At the PBEsol level, Sc2ZrBC3 (P4/mmm, #123) shows a mean atomic volume of 11.9 Å³/atom.
According to r2SCAN+rVV10, K5Ge2Se5 (P-1, #2) has a mean atomic volume of 30.9 Å³/atom.